Ti5Pt3Ni2Ge5 (No. 5) by WC => calculated maximum gap around the Fermi energy 0.682 eV, calculated electronic gap between occupied and empty levels 0.682 eV
MgIrP (No. 62), neutral P on the Mg site (P_Mg), 24-atom host supercell by r²SCAN => average outward displacement of the defect's nearest neighbors -0.009 Å, largest displacement of a host atom 0.413 Å
CdAt2 (No. 164), nanosheet, 1L by LDA => CBM depth below vacuum 4.21 eV
Hf2PdH2 (No. 139), (101) slab, 12.2 Å thick layer by r²SCAN+SOC => work function 3.69 eV